Calculated properties

Task: estimate the DFT-HSE06 result for Ag on Al's site in rhombohedral LaAlO3 in R-3c (with the pure elements as reservoirs) (remark: not checked against measurements).
Answer: formation energy (charge -2, Fermi level at VBM) 16.10 eV

Task: estimate the r²SCAN+rVV10 with HSE06 band edges result for fluorine in an interstitial position (Fᵢ) in hexagonal CdSe (growth conditions chosen to minimise the dopant's formation energy, F chemical potential -3.08 eV referenced to the element) (remark: a lower state may be missing; not checked against measurements).
Answer: formation energy (charge +1, Fermi level at VBM) 1.17 eV

Q: What does r²SCAN with HSE06 band edges give for Cu on Zn's site in MgZn3Se4 in P-43m (an ordered alloy, in the growth that favours it most, with chemical potentials relative to the elements of -0.15 eV for Cu and -1.44 eV for Zn) (remark: not checked against measurements)?
A: The formation energy (charge +1, Fermi level at VBM) is 0.36 eV, the formation energy (charge 0, Fermi level at VBM) is 0.67 eV, the formation energy (charge -1, Fermi level at VBM) is 1.66 eV and the E_form (EF at midgap) is 0.34 eV.

Q: What does r²SCAN with HSE06 band edges give for lithium replacing aluminum (LiAl) in InAl₃As₄ in #215 (ordered alloy, at the chemical-potential limit that minimizes the defect formation energy, μ_Li = -1.14 eV and μ_Al = -1.23 eV referenced to the elements) (remark: not checked against measurements)?
A: The formation energy (charge +2, Fermi level at VBM) is 2.34 eV, the formation energy (charge 0, Fermi level at VBM) is 2.19 eV, the formation energy (charge -2, Fermi level at VBM) is 3.10 eV and the E_form (EF at midgap) is 0.95 eV.

Task: estimate the r²SCAN+rVV10 with HSE06 band edges result for manganese in an interstitial position (Mnᵢ) in trigonal Te (growth conditions chosen to minimise the dopant's formation energy, Mn chemical potential -1.34 eV referenced to the element) (remark: an unsure finite-size correction; a lower state may be missing; not checked against measurements).
Answer: formation energy (charge +2, Fermi level at VBM) 0.84 eV, formation energy (charge +1, Fermi level at VBM) 1.22 eV and E_form (EF at midgap) 1.45 eV

Task: estimate the DFT-HSE06 result for palladium in an interstitial position (Pdᵢ) in cubic Sc₂O₃ (μi = μi(pure element) for every species) (remark: a lower state may be missing; a hybrid suits this metal reservoir poorly; not checked against measurements).
Answer: formation energy (charge 0, Fermi level at VBM) 4.52 eV

Q: What does r²SCAN with HSE06 band edges give for tin replacing phosphorus (SnP) in InAlP₂ in #115 (growth conditions chosen to minimise the dopant's formation energy, chemical potentials of 0 eV (Sn) and -0.76 eV (P) referenced to the elements) (remark: not checked against measurements)?
A: The formation energy (charge +2, Fermi level at VBM) is 1.37 eV, the formation energy (charge +1, Fermi level at VBM) is 1.42 eV, the formation energy (charge 0, Fermi level at VBM) is 1.90 eV, the formation energy (charge -1, Fermi level at VBM) is 2.87 eV and the E_form (EF at midgap) is 1.74 eV.

Q: What does r²SCAN with HSE06 band edges + a hydrogenic model with r²SCAN's band mass give for niobium replacing indium (NbIn) in InN (μ_Nb − μ_Nb(elemental) = -2.58 eV, μ_In − μ_In(elemental) = 0 eV) (remark: an unsure finite-size correction; not checked against measurements)?
A: The formation energy (charge +1, Fermi level at VBM) is -2.02 eV and the formation energy (charge 0, Fermi level at VBM) is -1.35 eV.

Task: estimate the r²SCAN with HSE06 band edges result for vanadium replacing aluminum in luzonite Ga₃AlAs₄ (ordered alloy, at the chemical-potential limit that minimizes the defect formation energy, μ_V = -0.57 eV and μ_Al = -0.49 eV referenced to the elements) (remark: not checked against measurements).
Answer: formation energy (charge +2, Fermi level at VBM) 1.83 eV, formation energy (charge 0, Fermi level at VBM) 1.17 eV, formation energy (charge -1, Fermi level at VBM) 2.65 eV and E_form (EF at midgap) 1.17 eV

Q: What does DFT-HSE06 give for carbon replacing zinc (CZn) in ZnSe (μi = μi(pure element) for every species) (remark: not checked against measurements)?
A: The formation energy (charge -2, Fermi level at VBM) is 10.58 eV.

Q: What does r²SCAN+rVV10 with HSE06 band edges give for Pd on Ga's site in GaAlSb2 in P-4m2 (an ordered alloy, in the growth that favours it most, with chemical potentials relative to the elements of -1.36 eV for Pd and -0.41 eV for Ga) (remark: a lower state may be missing; not checked against measurements)?
A: The formation energy (charge 0, Fermi level at VBM) is 2.69 eV, the formation energy (charge -1, Fermi level at VBM) is 3.03 eV and the E_form (EF at midgap) is 2.49 eV.

Q: What does r²SCAN+rVV10 with HSE06 band edges give for iodine replacing tellurium (ITe) in 2H-MoTe₂ (growth conditions chosen to minimise the dopant's formation energy, chemical potentials of -1.06 eV (I) and -0.35 eV (Te) referenced to the elements) (remark: not checked against measurements)?
A: The formation energy (charge +1, Fermi level at VBM) is 0.86 eV, the formation energy (charge 0, Fermi level at VBM) is 1.88 eV, the formation energy (charge -1, Fermi level at VBM) is 3.09 eV and the E_form (EF at midgap) is 1.46 eV.

Q: What does r²SCAN with HSE06 band edges give for silicon replacing nitrogen (SiN) in Al₇BN₈ in #8 (ordered alloy, Wyckoff position 2a, neighbors: 1 B + 3 Al, mean distance 1.83 Å, optimal growth conditions for incorporation on this site, element-referenced chemical potentials Si: 0 eV, N: -2.69 eV) (remark: an unsure finite-size correction; the host itself is unstable; the chemical potentials are unsure; not checked against measurements)?
A: The formation energy (charge +5, Fermi level at VBM) is -6.21 eV.

Task: estimate the DFT-HSE06 result for sodium replacing silicon (NaSi) in zinc-blende SiC (μi = μi(pure element) for every species) (remark: not checked against measurements).
Answer: formation energy (charge +1, Fermi level at VBM) 7.16 eV

Task: estimate the r²SCAN+rVV10 with HSE06 band edges result for Br on Sb's site in Al4Sb3As in P-43m (an ordered alloy, in the growth that favours it most, with chemical potentials relative to the elements of -1.66 eV for Br and -0.48 eV for Sb) (remark: the defect may not keep this charge in a larger cell; not checked against measurements).
Answer: formation energy (charge -1, Fermi level at VBM) 4.28 eV

Task: estimate the r²SCAN with HSE06 band edges result for chlorine in an interstitial position (Clᵢ) in monoclinic Ga₂O₃ (growth conditions chosen to minimise the dopant's formation energy, Cl chemical potential -1.2 eV referenced to the element) (remark: a lower state may be missing; not checked against measurements).
Answer: formation energy (charge +2, Fermi level at VBM) 2.48 eV

Task: estimate the DFT-HSE06 result for phosphorus replacing selenium (PSe) in paraguanajuatite (Bi₂Se₃) (6c Wyckoff site, 3 Bi neighbors at an average of 2.85 Å, chemical potentials referenced to the elemental phases (Δμi = 0)) (remark: an unsure finite-size correction; not checked against measurements).
Answer: formation energy (charge +5, Fermi level at VBM) 0.18 eV

Task: estimate the r²SCAN with HSE06 band edges result for Cu on Si's site in HfSiO4 in I41/amd (in the growth that favours it most, with chemical potentials relative to the elements of -0.47 eV for Cu and -7.1 eV for Si) (remark: an unsure finite-size correction; not checked against measurements).
Answer: formation energy (charge -3, Fermi level at VBM) 14.03 eV

Task: estimate the r²SCAN+rVV10 with HSE06 band edges result for nitrogen replacing sulfur (NS) in Ge₄Se₃S in #2 (ordered alloy, at the chemical-potential limit that minimizes the defect formation energy, μ_N = -1.03 eV and μ_S = -0.6 eV referenced to the elements) (remark: not checked against measurements).
Answer: formation energy (charge 0, Fermi level at VBM) 2.47 eV, formation energy (charge -1, Fermi level at VBM) 2.64 eV and E_form (EF at midgap) 1.92 eV

Q: What does r²SCAN with HSE06 band edges give for C on Al's site in Ga7AlAs8 in F-43m (an ordered alloy, in the growth that favours it most, with chemical potentials relative to the elements of 0 eV for C and -1.25 eV for Al) (remark: the defect may not keep this charge in a larger cell; not checked against measurements)?
A: The formation energy (charge -2, Fermi level at VBM) is 7.50 eV.

Task: estimate the r²SCAN with HSE06 band edges result for palladium replacing indium (PdIn) in InAl₃P₄ in #215 (ordered alloy, at the chemical-potential limit that minimizes the defect formation energy, μ_Pd = -0.79 eV and μ_In = -0.4 eV referenced to the elements) (remark: not checked against measurements).
Answer: formation energy (charge +2, Fermi level at VBM) 1.82 eV, formation energy (charge +1, Fermi level at VBM) 1.96 eV, formation energy (charge 0, Fermi level at VBM) 2.44 eV, formation energy (charge -1, Fermi level at VBM) 3.64 eV, formation energy (charge -2, Fermi level at VBM) 5.59 eV and E_form (EF at midgap) 2.44 eV

Task: estimate the DFT-HSE06 result for palladium replacing gallium (PdGa) in Ga₃AlP₄ in #215 (ordered alloy, elemental reference states for all atomic chemical potentials) (remark: a hybrid suits this metal reservoir poorly; not checked against measurements).
Answer: formation energy (charge -3, Fermi level at VBM) 6.80 eV

Q: What does r²SCAN with HSE06 band edges give for Na on Ti's site in tetragonal BaTiO3 in P4mm (in the growth that favours it most, with chemical potentials relative to the elements of -1.91 eV for Na and -8.88 eV for Ti) (remark: the perfect host is probably unstable at 0 K; not checked against measurements)?
A: The formation energy (charge +1, Fermi level at VBM) is 3.02 eV and the formation energy (charge -1, Fermi level at VBM) is 4.06 eV.

Task: estimate the r²SCAN with HSE06 band edges result for beryllium replacing lead (BePb) in tetragonal PbTiO₃ in #99 (growth conditions chosen to minimise the dopant's formation energy, chemical potentials of -3.26 eV (Be) and 0 eV (Pb) referenced to the elements) (remark: not checked against measurements).
Answer: formation energy (charge +2, Fermi level at VBM) 2.70 eV, formation energy (charge 0, Fermi level at VBM) 1.78 eV and E_form (EF at midgap) 1.78 eV